Calculated properties

According to r2SCAN meta-GGA, orthorhombic CoZn (Pmma, orthorhombic) has a number of electrons in occupied 3d states per Co atom of 7.9, a Co 3d-band center vs. EF (occupied states) of -2.67 eV, a number of electrons in occupied 3d states per Zn atom of 10 and a Zn 3d-band center vs. EF (occupied states) of -7.80 eV.
According to r2SCAN meta-GGA, LaNi4In (Cmmm) has a number of electrons in occupied 5s states per In atom of 1.2, an In 5s-band center vs. EF (occupied states) of -6.57 eV, a number of electrons in occupied 5p states per In atom of 2.4 and an In 5p-band center vs. EF (occupied states) of -3.22 eV.
According to r2SCAN meta-GGA, monoclinic AmO₆SbSr₂ (P2₁/c, monoclinic) has a number of electrons in occupied 6d states per Am atom of 1.3, a band center ε_6d − E_VBM of occupied Am states of -4.65 eV, a number of electrons in occupied 5f states per Am atom of 6.3, a band center ε_5f − E_VBM of occupied Am states of -0.84 eV, a number of electrons in occupied 5s states per Sb atom of 0.7 and a band center ε_5s − E_VBM of occupied Sb states of -9.49 eV.
According to r2SCAN+rVV10, orthorhombic Br₅CsK₂Mg (Immm, orthorhombic) has a number of electrons in occupied 5p states per Cs atom of 6.0, a band center ε_5p − E_VBM of occupied Cs states of -6.64 eV, a number of electrons in occupied 3p states per K atom of 6.0, a band center ε_3p − E_VBM of occupied K states of -11.99 eV, a number of electrons in occupied 4p states per Br atom of 5.8 and a band center ε_4p − E_VBM of occupied Br states of -1.12 eV.
At the r2SCAN meta-GGA level, orthorhombic AuCaIn (Pnma, orthorhombic) shows a number of electrons in occupied 5d states per Au atom of 9.7, an Au 5d-band center vs. EF (occupied states) of -4.92 eV, a number of electrons in occupied 5s states per In atom of 1.5, an In 5s-band center vs. EF (occupied states) of -5.61 eV, a number of electrons in occupied 5p states per In atom of 2.8 and an In 5p-band center vs. EF (occupied states) of -2.53 eV.
At the r2SCAN meta-GGA level, monoclinic In₇Pd₄Y₃ (C2/m, monoclinic) shows a number of electrons in occupied 5p states per In atom of 2.2 and an In 5p-band center vs. EF (occupied states) of -2.98 eV.
According to r2SCAN meta-GGA, monoclinic NiSc₈Sn₂ (C2/m, monoclinic) has a number of electrons in occupied 3d states per Sc atom of 1.9, a Sc 3d-band center vs. EF (occupied states) of -1.35 eV, a number of electrons in occupied 3d states per Ni atom of 8.8, a Ni 3d-band center vs. EF (occupied states) of -2.52 eV, a number of electrons in occupied 5s states per Sn atom of 1.4 and a Sn 5s-band center vs. EF (occupied states) of -8.01 eV.
According to r2SCAN meta-GGA, CsCeF5 (Immm) has a number of electrons in occupied 5p states per Cs atom of 6.0, a band center ε_5p − E_VBM of occupied Cs states of -4.00 eV, a number of electrons in occupied 5d states per Ce atom of 1.1, a band center ε_5d − E_VBM of occupied Ce states of -1.85 eV, a number of electrons in occupied 4f states per Ce atom of 0.8 and a band center ε_4f − E_VBM of occupied Ce states of -0.81 eV.
At the r2SCAN meta-GGA level, tetragonal Mo₂Pd₃ (I4/mmm, tetragonal) shows a number of electrons in occupied 4d states per Mo atom of 5.2, a Mo 4d-band center vs. EF (occupied states) of -2.73 eV, a number of electrons in occupied 4d states per Pd atom of 9.2 and a Pd 4d-band center vs. EF (occupied states) of -3.56 eV.
According to r2SCAN meta-GGA, Ba2Ge3Si (Fmmm) has a number of electrons in occupied 5p states per Ba atom of 6.0, a Ba 5p-band center vs. EF (occupied states) of -13.65 eV, a number of electrons in occupied 4s states per Ge atom of 1.6, a Ge 4s-band center vs. EF (occupied states) of -8.29 eV, a number of electrons in occupied 4p states per Ge atom of 3.2 and a Ge 4p-band center vs. EF (occupied states) of -2.71 eV.
At the r2SCAN meta-GGA level, monoclinic Al₃C₃Mn₂Mo₄ (C2/c, monoclinic) shows a number of electrons in occupied 2p states per C atom of 3.2 and a C 2p-band center vs. EF (occupied states) of -5.46 eV.
According to r2SCAN+rVV10, monoclinic Hg₂InSe (C2/m, monoclinic) has a number of electrons in occupied 5d states per Hg atom of 10, a Hg 5d-band center vs. EF (occupied states) of -6.96 eV, a number of electrons in occupied 5s states per In atom of 1.3, an In 5s-band center vs. EF (occupied states) of -5.58 eV, a number of electrons in occupied 5p states per In atom of 1.9 and a number of electrons in occupied 4p states per Se atom of 4.6.